| Crystal | System | Method | Remark | Stable defect charge from VBM to CBM of amorphous InGaZnO₄ [e] |
|---|---|---|---|---|
| C_O defect near the interface between amorphous Al₂O₃ and the amorphous InGaZnO₄ beneath it | 0.1 Å into the amorphous InGaZnO4 from interface 2 | r2SCAN meta-GGA | one site in one model; shallow levels aren't counted; includes a wider rearrangement of the stack; its depth differs with its charge | 6 |
| C replacing O near the amorphous SiO₂/amorphous InGaZnO₄ interface (structural model 2) | 1.9 Å into the amorphous InGaZnO4 from interface 1 | TASK | one site in one model; shallow levels aren't counted; includes a wider rearrangement of the stack | 6 |